| compound | system | functional | remark | result |
|---|---|---|---|---|
| a-Hf-Si-Ta-O (cation ratio Hf:Si:Ta = 54:24:22) | - | r2SCAN with HSE06's shift | a learned potential made the glass | calculated E_Tauc 5.079 eV; n at 633 nm 1.937 |
| amorphous silicon-nitrogen-oxygen-hydrogen (55 at.% Si, 22 at.% N, 6 at.% O and 17 at.% H, density 2.617 g/cm³) | - | r2SCAN+rVV10 | a learned potential made the glass | system pressure 5.7 GPa |
| amorphous germanium-phosphorus-selenium (36 at.% Ge, 11 at.% P and 53 at.% Se) | - | r2SCAN+rVV10 | a learned potential made the glass | high-frequency relative permittivity (ε∞) 8.42; εs 14.5 |
| a-Si₃₄.₈Mg₃.₄O₃₉.₆N₂₂.₃ | - | r²SCAN | a learned potential made the glass | ΔEf -2.131 eV per atom |
| a-Ta-Sc-O (cation ratio Ta:Sc = 65:35) | - | r2SCAN+rVV10 | a learned potential made the glass | phonon heat capacity Cv(100 K) in the harmonic approximation 0.142 kJ/(kg K); phonon heat capacity Cv(150 K) in the harmonic approximation 0.216 kJ/(kg K); phonon heat capacity Cv(200 K) in the harmonic approximation 0.273 kJ/(kg K); phonon heat capacity Cv(250 K) in the harmonic approximation 0.315 kJ/(kg K); phonon heat capacity Cv(300 K) in the harmonic approximation 0.347 kJ/(kg K); phonon heat capacity Cv(400 K) in the harmonic approximation 0.389 kJ/(kg K) |
| Ni₇B₃ metallic glass | - | r²SCAN | a learned potential made the glass; this method failed its lab check | κe + κph at room temperature 7.60 W/mK; κe at room temperature 6.67 W/mK; κph at room temperature 0.93 W/mK |
| amorphous Ti67Hf23Si10 oxide | - | r2SCAN with HSE06's shift | a learned potential made the glass | calculated E_Tauc 4.142 eV; n at 633 nm 2.258 |
| amorphous arsenic-selenium (27 at.% As and 73 at.% Se) | - | r2SCAN+rVV10 | a learned potential made the glass | phonon heat capacity Cv(500 K) in the harmonic approximation 0.315 kJ/(kg K); phonon heat capacity Cv(600 K) in the harmonic approximation 0.316 kJ/(kg K) |
| a-Al₂SiO₅ | Cr-on-Si substitution | HSE | this method missed its lab check; a learned potential made the glass; HSE06 spreads holes too much in silica; often inside a band | spread (1σ) across sites of the vertical defect level above Ev for charge 0 to +1 0.23 eV; spread (1σ) across sites of the vertical defect level above Ev for charge -1 to -2 0.45 eV |
| a-(Zr₀.₄₁Hf₀.₃₇Ge₀.₂₂)O₂ | - | r2SCAN+rVV10 | a learned potential made the glass; this method failed its lab check; its conductivities tend to be low | Allen–Feldman κ at 600 K 0.999 W/mK |
| a-Al₂O₃ | F at an interstitial site, average over sites, Fermi level at the valence band maximum, referenced to the F₂ molecule | r²SCAN | the same calculation in HSE06 failed its lab check; a learned potential made the glass | formation energy for q = 0 -1.18 eV; formation energy for q = -1 -1.01 eV |
| amorphous InGaZnO4 | Mn on Ga's site, mean over sites | r²SCAN | the same calculation in HSE06 failed its lab check; a learned potential made the glass | double donor level (+/2+) above Ev -0.15 eV; donor level (0/+) above Ev 1.03 eV; acceptor level (−/0) above Ev 2.21 eV |